DFT results

InTi2N3(10-10) [P-3m1, trigonal], 10.6 Å thick; DFT (PBEsol); WF: 3.75 eV
cadmium hafnate [Cm, monoclinic]; DFT (PBE); average volume per atom: 12.8 Å3/atom
NiPdCo2(110) [Pmmm, orthorhombic], 6.2 Å thick; DFT (PBEsol); DOS within ~0.2 eV of EF: 1.191 states/eV per atom; spin polarisation of the electronic states near the Fermi level: -74.16 %; max. atomic spin moment ms: 1.859 μ_B
diindium pentatelluride(100) [I4/m, tetragonal], 12.0 Å thick; DFT (PBEsol); ionisation energy: 5.39 eV
ordered In0.5Ga0.5Se [P63mc, hexagonal]; PBE+D3(BJ); C13: 11.23 GPa; C33: 38.95 GPa; C44: 9.18 GPa; Poisson's ratio νH in the Hill approximation: 0.261
B2 FeCo(110) [Pm-3m, cubic], 12.1 Å thick; DFT (PBE); WF: 4.84 eV
Li2GaPTe [P4/mmm], (110) surface, 10.1 Å film; DFT (PBEsol) (remark: doubtful); DOS within ~0.2 eV of EF: 0.270 states/eV per atom
CaCl2-type calcium bromide [Pnnm, orthorhombic]; HSE06 hybrid DFT; calculated minimum vertical band gap: 5.997 eV
AlPdLi2(110) [F-43m, cubic], 6.5 Å thick; DFT (PBEsol) (remark: doubtful); DOS within ~0.2 eV of EF: 0.509 states/eV per atom
ordered InSe0.5S0.5 [P3m1, trigonal], two-dimensional crystal, 4 ML; HSE06@PBE (remark: doubtful); E_vac − E_CBM: 4.39 eV
Au3Cu [Pm-3m], (111) surface, 4.6 Å film; r2SCAN meta-GGA; mean distance to the closest neighbouring atom: 2.704 Å; height difference between the highest and lowest nuclei in the film: 2.493 Å; shortest interatomic distance: 2.704 Å
α-silver gallium oxide [R-3m, rhombohedral], neutral Ga vacancy (V_Ga), supercell size: 28 atoms, reference: pure elements; DFT (PBEsol); defect formation enthalpy ΔHf: 7.73 eV
TiHf7C5 [Cm, monoclinic]; WC (remark: doubtful: it includes the strain energy of another functional's geometry); ΔH_mix relative to Hf8C5 (R-3m) and Ti8C5 (R-3m): 14.56 meV/atom
epsilon-SnCu3 [Pmmn, orthorhombic]; WC; formation enthalpy: 0.01 eV/atom; vs measured: formation enthalpy -32.8 kJ/mol (orthorhombic Cu3Ti type)
ordered Ge0.5Si0.5O2 [I-4, tetragonal], biaxially strained by +2.25% in the (001) plane; DFT (PBE); unit cell dimension a: 5.161 Å; length of lattice vector c: 7.396 Å
AlGaN2 [P-4m2], neutral N vacancy (next to 2 Al and 2 Ga), 32-atom cell, from the pure elements; MACE-MPA-0 (machine-learned potential); defect formation enthalpy ΔHf: 4.22 eV